Relaxed structures from a DFT study of Mo(PhMe)2 adsorbed on Mo(110) precovered with 9.1 O per nm²

They can include metastable forms and reference structures, such as a clean host or a free molecule. Learned potentials proposed many of the starting structures, and made any amorphous part.

A slab (C14H16Mo101O16), relaxed in rev-vdW-DF2 with the first 50 atoms held:
147
Lattice="13.6343 0 0 -4.5448 12.8545 0 0 0 27.5" pbc="T T F"
Mo 0 0 6
Mo 2.727 0 6
Mo 5.454 0 6
Mo 8.181 0 6
Mo 10.907 0 6
Mo -0.909 2.571 6
Mo 1.818 2.571 6
Mo 4.545 2.571 6
Mo 7.272 2.571 6
Mo 9.998 2.571 6
Mo -1.818 5.142 6
Mo 0.909 5.142 6
Mo 3.636 5.142 6
Mo 6.363 5.142 6
Mo 9.089 5.142 6
Mo -2.727 7.713 6
Mo 0 7.713 6
Mo 2.727 7.713 6
Mo 5.454 7.713 6
Mo 8.181 7.713 6
Mo -3.636 10.284 6
Mo -0.909 10.284 6
Mo 1.818 10.284 6
Mo 4.545 10.284 6
Mo 7.272 10.284 6
Mo 0.909 1.286 8.226
Mo 3.636 1.286 8.226
Mo 6.363 1.286 8.226
Mo 9.089 1.286 8.226
Mo 11.816 1.286 8.226
Mo 0 3.856 8.226
Mo 2.727 3.856 8.226
Mo 5.454 3.856 8.226
Mo 8.181 3.856 8.226
Mo 10.907 3.856 8.226
Mo -0.909 6.427 8.226
Mo 1.818 6.427 8.226
Mo 4.545 6.427 8.226
Mo 7.272 6.427 8.226
Mo 9.999 6.427 8.226
Mo -1.818 8.998 8.226
Mo 0.909 8.998 8.226
Mo 3.636 8.998 8.226
Mo 6.363 8.998 8.226
Mo 9.089 8.998 8.226
Mo -2.727 11.569 8.226
Mo 0 11.569 8.226
Mo 2.727 11.569 8.226
Mo 5.454 11.569 8.226
Mo 8.181 11.569 8.226
Mo 12.716 2.57 10.447
Mo 9.11 5.129 10.438
Mo 8.168 7.726 10.419
Mo 7.242 10.309 10.422
Mo 9.992 10.27 10.421
Mo -4.535 12.833 10.427
Mo -1.83 12.834 10.447
Mo 5.436 0.015 10.459
Mo 8.193 0.003 10.456
Mo 10.916 0.009 10.463
Mo 1.795 2.553 10.475
Mo 4.517 2.591 10.483
Mo 7.279 2.578 10.481
Mo 10.028 2.559 10.452
Mo 0.881 5.136 10.481
Mo 11.795 5.141 10.459
Mo 3.624 5.165 10.476
Mo 6.369 5.168 10.475
Mo -0.017 7.709 10.466
Mo 2.706 7.738 10.48
Mo 5.443 7.741 10.471
Mo 10.898 7.707 10.476
Mo -0.908 10.28 10.467
Mo 1.8 10.307 10.45
Mo 4.526 10.304 10.48
Mo 8.983 9.002 12.543
Mo 6.376 1.38 12.646
Mo 8.174 3.845 12.649
Mo 0.015 3.857 12.645
Mo 7.252 6.358 12.649
Mo 8.216 11.52 12.559
Mo -2.777 11.605 12.61
Mo 3.719 1.244 12.717
Mo 11.871 1.246 12.653
Mo 0.931 1.322 12.654
Mo 9.088 1.26 12.69
Mo 5.401 3.928 12.715
Mo 2.731 3.962 12.702
Mo -0.921 6.423 12.689
Mo 9.929 6.431 12.657
Mo 1.785 6.491 12.736
Mo 4.462 6.478 12.712
Mo 6.325 8.915 12.659
Mo -1.909 9.011 12.651
Mo 0.792 9.029 12.696
Mo 3.523 9.086 12.712
Mo 5.449 11.506 12.723
Mo -0.048 11.632 12.689
Mo 2.674 11.708 12.684
Mo 10.905 3.836 12.75
O 1.384 2.931 13.849
O 10.244 8.132 13.815
O 6.978 12.431 13.821
O 7.782 2.219 13.861
O 10.556 2.2 13.864
O 5.083 2.27 13.885
O 4.074 4.82 13.934
O 6.89 4.756 13.876
O 0.429 5.471 13.857
O 11.258 5.489 13.861
O 5.963 7.304 13.866
O 3.113 7.426 13.908
O -0.577 8.128 13.888
O 5.045 9.869 13.887
O 2.091 10.088 13.852
O 4.091 12.472 13.897
H 8.735 10.44 14.786
C -0.4 12.78 14.955
C 1.648 0.171 15.099
C 2.967 0.786 15.099
C -0.559 11.329 15.068
H 5.119 0.357 15.176
C -1.885 10.746 15.179
H 0.325 10.707 15.237
C -3.065 11.579 15.192
H 0.766 0.799 15.269
H 3.074 1.862 15.25
H -1.987 9.67 15.335
C 9.24 10.992 15.61
H 8.546 11.776 15.941
H 9.381 10.258 16.416
Mo -1.628 12.264 16.824
H 1.182 2.44 18.077
H -0.035 1.143 18.19
H 5.426 0.243 18.376
H 3.596 1.949 18.412
C 3.348 0.892 18.534
C -0.156 12.781 18.483
C 1.984 0.509 18.625
C 0.889 1.539 18.634
H 0.307 10.644 18.575
C -0.482 11.396 18.615
C -2.871 11.967 18.711
H -2.081 9.94 18.828
C -1.832 11.001 18.761
H -3.914 11.652 18.783
H 0.658 1.844 19.668

A slab (C14H16Mo101O16, net moment 0.7 μB), relaxed in rev-vdW-DF2 with the first 50 atoms held:
147
Lattice="13.6343 0 0 -4.5448 12.8545 0 0 0 27.5" pbc="T T F"
Mo 0 0 6
Mo 2.727 0 6
Mo 5.454 0 6
Mo 8.181 0 6
Mo 10.907 0 6
Mo -0.909 2.571 6
Mo 1.818 2.571 6
Mo 4.545 2.571 6
Mo 7.272 2.571 6
Mo 9.998 2.571 6
Mo -1.818 5.142 6
Mo 0.909 5.142 6
Mo 3.636 5.142 6
Mo 6.363 5.142 6
Mo 9.089 5.142 6
Mo -2.727 7.713 6
Mo 0 7.713 6
Mo 2.727 7.713 6
Mo 5.454 7.713 6
Mo 8.181 7.713 6
Mo -3.636 10.284 6
Mo -0.909 10.284 6
Mo 1.818 10.284 6
Mo 4.545 10.284 6
Mo 7.272 10.284 6
Mo 0.909 1.286 8.226
Mo 3.636 1.286 8.226
Mo 6.363 1.286 8.226
Mo 9.089 1.286 8.226
Mo 11.816 1.286 8.226
Mo 0 3.856 8.226
Mo 2.727 3.856 8.226
Mo 5.454 3.856 8.226
Mo 8.181 3.856 8.226
Mo 10.907 3.856 8.226
Mo -0.909 6.427 8.226
Mo 1.818 6.427 8.226
Mo 4.545 6.427 8.226
Mo 7.272 6.427 8.226
Mo 9.999 6.427 8.226
Mo -1.818 8.998 8.226
Mo 0.909 8.998 8.226
Mo 3.636 8.998 8.226
Mo 6.363 8.998 8.226
Mo 9.089 8.998 8.226
Mo -2.727 11.569 8.226
Mo 0 11.569 8.226
Mo 2.727 11.569 8.226
Mo 5.454 11.569 8.226
Mo 8.181 11.569 8.226
Mo 8.168 0.01 10.448
Mo 1.823 2.566 10.42
Mo 7.261 2.571 10.438
Mo 0.89 5.155 10.444
Mo -2.709 7.714 10.445
Mo -0.911 10.265 10.409
Mo 1.812 10.255 10.434
Mo 9.977 10.307 10.427
Mo -1.81 12.832 10.431
Mo -0.002 0.016 10.476
Mo 10.899 0.018 10.489
Mo 4.545 2.543 10.483
Mo -0.892 2.581 10.474
Mo 10.003 2.594 10.456
Mo -1.795 5.144 10.454
Mo 3.626 5.131 10.503
Mo 6.358 5.156 10.482
Mo 9.087 5.163 10.487
Mo -0.014 7.72 10.452
Mo 2.704 7.709 10.482
Mo 5.44 7.721 10.466
Mo 8.197 7.736 10.464
Mo 4.531 10.28 10.471
Mo 7.242 10.314 10.497
Mo 0.906 12.827 10.486
Mo -1.877 9.014 12.55
Mo 0.965 1.215 12.645
Mo 0.03 3.783 12.65
Mo 1.81 6.428 12.635
Mo 6.295 9.054 12.645
Mo -2.661 11.511 12.571
Mo 2.711 11.491 12.582
Mo -0.002 11.603 12.646
Mo 3.645 1.335 12.666
Mo 6.473 1.303 12.695
Mo 11.775 1.281 12.709
Mo 9.089 1.481 12.667
Mo 5.532 3.747 12.694
Mo 2.687 3.88 12.668
Mo 8.159 3.908 12.653
Mo 10.886 3.878 12.697
Mo 4.567 6.417 12.664
Mo 9.96 6.422 12.65
Mo 0.834 9.043 12.659
Mo 9.084 8.956 12.666
Mo 8.191 11.541 12.745
Mo 5.398 11.747 12.716
Mo -0.954 6.376 12.762
Mo 7.186 6.551 12.767
Mo 3.57 8.999 12.807
O 8.088 0.037 13.754
O 5.043 0.335 13.823
O 3.136 5.524 13.823
O -0.603 8.08 13.818
O 4.965 10.015 13.843
O -3.906 12.397 13.846
O -0.315 2.147 13.863
O 10.476 2.244 13.933
O 4.054 2.941 13.863
O -1.271 4.746 13.9
O 9.496 4.806 13.865
O 5.932 5.414 13.857
O 8.636 7.354 13.88
O 2.154 8.06 13.863
O 7.761 9.868 13.856
O 6.857 12.498 13.929
H 1.279 3.754 15.185
H 11.765 2.679 15.649
H 0.55 6.064 15.811
H 1.799 1.42 15.963
H 13.126 0.647 16.122
C 1.4 4.097 16.217
H 3.452 1.916 16.371
H 10.982 4.913 16.415
C 0.976 5.405 16.571
C 11.782 2.916 16.712
C 2.425 1.839 16.765
C 12.708 0.593 17.137
H 7.289 12.779 17.084
C 1.937 3.195 17.181
C 11.337 4.19 17.151
H 2.427 1.135 17.609
C 12.287 1.947 17.629
H 13.449 0.133 17.806
Mo -0.145 3.898 17.86
C 1.063 5.831 17.924
H 0.71 6.822 18.209
C 2.018 3.639 18.536
C 11.404 4.527 18.532
C 1.588 4.945 18.907
H 11.093 5.514 18.872
C 12.344 2.297 19.012
H 2.394 2.957 19.3
C 11.903 3.573 19.465
H 12.755 1.583 19.728
H 1.635 5.256 19.951
H 11.978 3.831 20.521

A slab (C14H16Mo101O16, net moment 0.4 μB), relaxed in rev-vdW-DF2 with the first 50 atoms held:
147
Lattice="13.6343 0 0 -4.5448 12.8545 0 0 0 27.5" pbc="T T F"
Mo 0 0 6
Mo 2.727 0 6
Mo 5.454 0 6
Mo 8.181 0 6
Mo 10.907 0 6
Mo -0.909 2.571 6
Mo 1.818 2.571 6
Mo 4.545 2.571 6
Mo 7.272 2.571 6
Mo 9.998 2.571 6
Mo -1.818 5.142 6
Mo 0.909 5.142 6
Mo 3.636 5.142 6
Mo 6.363 5.142 6
Mo 9.089 5.142 6
Mo -2.727 7.713 6
Mo 0 7.713 6
Mo 2.727 7.713 6
Mo 5.454 7.713 6
Mo 8.181 7.713 6
Mo -3.636 10.284 6
Mo -0.909 10.284 6
Mo 1.818 10.284 6
Mo 4.545 10.284 6
Mo 7.272 10.284 6
Mo 0.909 1.286 8.226
Mo 3.636 1.286 8.226
Mo 6.363 1.286 8.226
Mo 9.089 1.286 8.226
Mo 11.816 1.286 8.226
Mo 0 3.856 8.226
Mo 2.727 3.856 8.226
Mo 5.454 3.856 8.226
Mo 8.181 3.856 8.226
Mo 10.907 3.856 8.226
Mo -0.909 6.427 8.226
Mo 1.818 6.427 8.226
Mo 4.545 6.427 8.226
Mo 7.272 6.427 8.226
Mo 9.999 6.427 8.226
Mo -1.818 8.998 8.226
Mo 0.909 8.998 8.226
Mo 3.636 8.998 8.226
Mo 6.363 8.998 8.226
Mo 9.089 8.998 8.226
Mo -2.727 11.569 8.226
Mo 0 11.569 8.226
Mo 2.727 11.569 8.226
Mo 5.454 11.569 8.226
Mo 8.181 11.569 8.226
Mo 4.52 2.582 10.445
Mo 3.614 5.142 10.435
Mo -0.006 7.738 10.413
Mo 2.712 7.707 10.444
Mo -0.91 10.291 10.446
Mo 1.826 10.262 10.411
Mo 7.274 10.293 10.447
Mo 0.913 12.845 10.427
Mo 6.367 12.851 10.436
Mo 0.014 0.021 10.465
Mo 2.734 0.013 10.469
Mo -0.904 2.589 10.494
Mo 1.843 2.564 10.46
Mo 7.26 2.559 10.501
Mo 9.998 2.578 10.48
Mo 0.931 5.141 10.45
Mo 6.331 5.13 10.478
Mo 9.081 5.145 10.46
Mo -1.793 5.162 10.463
Mo 5.443 7.688 10.457
Mo 8.169 7.709 10.479
Mo 10.889 7.737 10.493
Mo 4.55 10.261 10.5
Mo 9.985 10.304 10.49
Mo 3.643 12.826 10.479
Mo 0.063 11.519 12.548
Mo 5.454 3.884 12.643
Mo 1.761 6.457 12.559
Mo 9.943 6.451 12.648
Mo 6.338 8.863 12.634
Mo 0.908 8.991 12.627
Mo 2.725 11.649 12.649
Mo 3.684 1.244 12.659
Mo 9.184 1.173 12.695
Mo 0.91 1.288 12.714
Mo 6.34 1.344 12.669
Mo 11.817 1.317 12.659
Mo -0.031 3.837 12.654
Mo 2.706 3.823 12.75
Mo 8.216 3.837 12.662
Mo -0.898 6.371 12.653
Mo 4.489 6.462 12.692
Mo -1.824 8.934 12.657
Mo 3.591 9.072 12.668
Mo 8.984 9.137 12.708
Mo -2.706 11.519 12.728
Mo 5.569 11.584 12.688
Mo 8.198 11.742 12.677
Mo 10.837 3.953 12.756
Mo 7.269 6.377 12.783
O 6.783 2.972 13.836
O 3 5.519 13.84
O -2.242 7.293 13.828
O 7.295 10.267 13.77
O 4.096 10.719 13.826
O -1.152 12.404 13.84
O 7.693 0.395 13.857
O -0.492 2.216 13.867
O 2.376 2.193 13.889
O 9.582 2.834 13.86
O -1.35 4.776 13.882
O 5.847 5.489 13.88
O 8.626 7.4 13.862
O 4.897 8.112 13.881
O -3.094 9.875 13.902
O -4.032 12.503 13.922
H -0.87 9.32 15.123
H 1.311 10.623 15.105
C 0.076 8.81 15.325
C 1.313 9.552 15.327
C 0.067 7.467 15.83
C 2.514 8.943 15.837
H -0.87 6.911 15.853
H 3.436 9.526 15.851
H 4.244 6.39 15.959
C 1.276 6.876 16.294
C 2.51 7.596 16.305
H 1.256 5.853 16.675
C 3.774 6.946 16.785
H -0.674 12.068 16.76
H 4.496 7.695 17.136
H 1.003 12.541 17.133
Mo 0.909 8.842 17.414
H 3.568 6.234 17.598
C 0.066 12.166 17.568
H -1.766 10.162 18.003
H 4.237 0.076 18.269
C 0.28 10.863 18.287
C -0.794 9.932 18.445
H 2.396 11.194 18.682
C 1.553 10.514 18.824
C -0.604 8.696 19.124
H -1.433 7.992 19.21
C 1.754 9.272 19.492
C 0.673 8.362 19.649
H 2.747 9.01 19.862
H 0.83 7.403 20.142

A slab (C14H16Mo101O16, net moment 0.4 μB), relaxed in rev-vdW-DF2 with the first 50 atoms held:
147
Lattice="13.6343 0 0 -4.5448 12.8545 0 0 0 27.5" pbc="T T F"
Mo 0 0 6
Mo 2.727 0 6
Mo 5.454 0 6
Mo 8.181 0 6
Mo 10.907 0 6
Mo -0.909 2.571 6
Mo 1.818 2.571 6
Mo 4.545 2.571 6
Mo 7.272 2.571 6
Mo 9.998 2.571 6
Mo -1.818 5.142 6
Mo 0.909 5.142 6
Mo 3.636 5.142 6
Mo 6.363 5.142 6
Mo 9.089 5.142 6
Mo -2.727 7.713 6
Mo 0 7.713 6
Mo 2.727 7.713 6
Mo 5.454 7.713 6
Mo 8.181 7.713 6
Mo -3.636 10.284 6
Mo -0.909 10.284 6
Mo 1.818 10.284 6
Mo 4.545 10.284 6
Mo 7.272 10.284 6
Mo 0.909 1.286 8.226
Mo 3.636 1.286 8.226
Mo 6.363 1.286 8.226
Mo 9.089 1.286 8.226
Mo 11.816 1.286 8.226
Mo 0 3.856 8.226
Mo 2.727 3.856 8.226
Mo 5.454 3.856 8.226
Mo 8.181 3.856 8.226
Mo 10.907 3.856 8.226
Mo -0.909 6.427 8.226
Mo 1.818 6.427 8.226
Mo 4.545 6.427 8.226
Mo 7.272 6.427 8.226
Mo 9.999 6.427 8.226
Mo -1.818 8.998 8.226
Mo 0.909 8.998 8.226
Mo 3.636 8.998 8.226
Mo 6.363 8.998 8.226
Mo 9.089 8.998 8.226
Mo -2.727 11.569 8.226
Mo 0 11.569 8.226
Mo 2.727 11.569 8.226
Mo 5.454 11.569 8.226
Mo 8.181 11.569 8.226
Mo 10.91 0.001 10.431
Mo 4.515 2.587 10.444
Mo 0.936 5.139 10.448
Mo 3.615 5.147 10.438
Mo 0.001 7.733 10.41
Mo 2.715 7.71 10.443
Mo -0.911 10.29 10.442
Mo 1.822 10.264 10.409
Mo 0.907 12.848 10.425
Mo 0.003 0.007 10.476
Mo 2.726 0.012 10.47
Mo -0.901 2.583 10.496
Mo 1.839 2.562 10.46
Mo 7.253 2.568 10.501
Mo 9.994 2.583 10.477
Mo 6.327 5.144 10.477
Mo 9.083 5.146 10.455
Mo -1.788 5.151 10.46
Mo -2.731 7.724 10.482
Mo 5.444 7.702 10.467
Mo 8.166 7.709 10.483
Mo 4.542 10.264 10.498
Mo 7.275 10.289 10.46
Mo 9.99 10.299 10.492
Mo 3.635 12.834 10.474
Mo 0.054 11.52 12.548
Mo -0.032 3.811 12.649
Mo 5.448 3.908 12.641
Mo -0.885 6.356 12.639
Mo 9.966 6.431 12.646
Mo 1.769 6.455 12.561
Mo -1.806 8.921 12.647
Mo 0.914 8.993 12.619
Mo 3.675 1.24 12.657
Mo 9.177 1.209 12.687
Mo 0.89 1.252 12.719
Mo 11.802 1.287 12.658
Mo 6.327 1.364 12.664
Mo 8.206 3.858 12.661
Mo 4.5 6.497 12.697
Mo 6.372 8.986 12.687
Mo 3.595 9.084 12.671
Mo 9.043 9.079 12.713
Mo -2.719 11.505 12.72
Mo 5.487 11.64 12.676
Mo 2.681 11.663 12.655
Mo 8.138 11.666 12.706
Mo 2.703 3.819 12.754
Mo 10.839 3.933 12.755
Mo 7.29 6.412 12.766
O 7.669 0.41 13.846
O 6.771 2.99 13.833
O 3.024 5.514 13.829
O -2.21 7.282 13.826
O 4.089 10.746 13.829
O -1.165 12.402 13.838
O -0.507 2.193 13.866
O 2.355 2.186 13.878
O 9.553 2.859 13.867
O -1.343 4.761 13.875
O 5.857 5.518 13.868
O 8.67 7.361 13.879
O 4.937 8.15 13.873
O -3.063 9.858 13.904
O 7.624 10.046 13.877
O -4.064 12.471 13.911
H -0.672 9.337 15.033
C 0.273 8.825 15.24
H 1.481 10.668 15.187
C 1.489 9.592 15.376
H -0.664 6.875 15.598
C 0.263 7.446 15.657
C 2.658 8.981 15.937
H 4.465 6.509 16.012
H 3.564 9.578 16.046
C 1.451 6.856 16.171
C 2.655 7.608 16.326
H 1.433 5.81 16.483
H -1.361 11.518 16.698
C 3.902 6.957 16.847
H -2.456 10.124 16.842
H 4.558 7.69 17.335
Mo 0.924 8.734 17.375
C -1.807 10.807 17.409
H 3.663 6.157 17.562
H -2.447 11.384 18.096
H 0.705 11.682 18.122
C -0.756 10.062 18.184
H -1.917 8.231 18.379
C 0.503 10.672 18.484
C -0.979 8.727 18.633
C 1.503 9.971 19.215
C 0.025 8.014 19.35
H 2.463 10.448 19.411
C 1.266 8.64 19.649
H -0.156 6.983 19.654
H 2.044 8.089 20.178

A slab (C14H16Mo101O16, net moment 0.7 μB), relaxed in rev-vdW-DF2 with the first 50 atoms held:
147
Lattice="13.6343 0 0 -4.5448 12.8545 0 0 0 27.5" pbc="T T F"
Mo 0 0 6
Mo 2.727 0 6
Mo 5.454 0 6
Mo 8.181 0 6
Mo 10.907 0 6
Mo -0.909 2.571 6
Mo 1.818 2.571 6
Mo 4.545 2.571 6
Mo 7.272 2.571 6
Mo 9.998 2.571 6
Mo -1.818 5.142 6
Mo 0.909 5.142 6
Mo 3.636 5.142 6
Mo 6.363 5.142 6
Mo 9.089 5.142 6
Mo -2.727 7.713 6
Mo 0 7.713 6
Mo 2.727 7.713 6
Mo 5.454 7.713 6
Mo 8.181 7.713 6
Mo -3.636 10.284 6
Mo -0.909 10.284 6
Mo 1.818 10.284 6
Mo 4.545 10.284 6
Mo 7.272 10.284 6
Mo 0.909 1.286 8.226
Mo 3.636 1.286 8.226
Mo 6.363 1.286 8.226
Mo 9.089 1.286 8.226
Mo 11.816 1.286 8.226
Mo 0 3.856 8.226
Mo 2.727 3.856 8.226
Mo 5.454 3.856 8.226
Mo 8.181 3.856 8.226
Mo 10.907 3.856 8.226
Mo -0.909 6.427 8.226
Mo 1.818 6.427 8.226
Mo 4.545 6.427 8.226
Mo 7.272 6.427 8.226
Mo 9.999 6.427 8.226
Mo -1.818 8.998 8.226
Mo 0.909 8.998 8.226
Mo 3.636 8.998 8.226
Mo 6.363 8.998 8.226
Mo 9.089 8.998 8.226
Mo -2.727 11.569 8.226
Mo 0 11.569 8.226
Mo 2.727 11.569 8.226
Mo 5.454 11.569 8.226
Mo 8.181 11.569 8.226
Mo 8.169 0.01 10.448
Mo 1.823 2.568 10.421
Mo 7.261 2.57 10.436
Mo 0.89 5.156 10.447
Mo -2.707 7.712 10.446
Mo -0.909 10.264 10.406
Mo 1.813 10.255 10.433
Mo 9.977 10.306 10.423
Mo -1.81 12.833 10.428
Mo -0.003 0.019 10.471
Mo 10.898 0.019 10.489
Mo 4.543 2.545 10.483
Mo -0.893 2.583 10.478
Mo 10.004 2.594 10.461
Mo -1.794 5.143 10.459
Mo 3.625 5.132 10.506
Mo 6.358 5.156 10.483
Mo 9.088 5.162 10.487
Mo -0.012 7.718 10.451
Mo 2.703 7.709 10.483
Mo 5.44 7.72 10.466
Mo 8.197 7.735 10.465
Mo 4.532 10.279 10.47
Mo 7.24 10.313 10.493
Mo 0.906 12.828 10.484
Mo -1.877 9.019 12.547
Mo 0.962 1.217 12.643
Mo 8.158 3.902 12.646
Mo 1.808 6.431 12.643
Mo 6.3 9.052 12.645
Mo -2.659 11.51 12.562
Mo 2.712 11.497 12.579
Mo 0.001 11.603 12.64
Mo 3.644 1.335 12.66
Mo 6.47 1.303 12.691
Mo 11.773 1.284 12.716
Mo 9.09 1.472 12.677
Mo 5.532 3.75 12.694
Mo 0.035 3.784 12.659
Mo 2.686 3.882 12.674
Mo 10.887 3.876 12.707
Mo 4.565 6.416 12.665
Mo 9.961 6.424 12.651
Mo 0.838 9.048 12.656
Mo 9.087 8.957 12.664
Mo 8.183 11.542 12.726
Mo 5.4 11.738 12.718
Mo -0.949 6.382 12.777
Mo 7.186 6.552 12.77
Mo 3.577 9.009 12.806
O 8.058 0.052 13.762
O 5.042 0.337 13.824
O 3.134 5.522 13.83
O -0.599 8.091 13.812
O -3.917 12.388 13.821
O -0.322 2.154 13.854
O 10.472 2.245 13.938
O 4.054 2.943 13.865
O -1.274 4.752 13.893
O 9.482 4.807 13.854
O 5.93 5.417 13.859
O 8.637 7.357 13.879
O 2.163 8.069 13.859
O 7.77 9.871 13.86
O 4.975 10.011 13.853
O 6.859 12.492 13.929
H 3.832 1.468 15.895
H 1.672 2.743 16.034
C 2.905 0.946 16.133
H 7.846 11.364 16.072
C 1.682 1.666 16.215
H -0.694 11.849 16.344
C -1.633 12.404 16.388
C 0.473 0.988 16.535
H -0.462 1.549 16.574
C -2.845 11.736 16.718
C -4.083 12.441 16.776
H -2.833 10.663 16.918
C 8.264 11.715 17.03
H 7.517 12.374 17.493
H 8.417 10.837 17.674
Mo 1.991 0.603 18.206
H 3.359 4.001 18.453
H 1.62 4.241 18.745
H 4.519 1.93 19.24
C 2.549 3.848 19.18
C 3.55 1.534 19.546
C 2.41 2.397 19.543
C 3.429 0.158 19.904
C 1.143 1.843 19.897
H 0.254 2.475 19.856
H -0.239 12.365 19.871
H 2.783 4.447 20.075
C 1.013 0.465 20.245
C -2.385 12.477 20.256
H 0.029 0.053 20.473
H -2.487 11.418 20.492
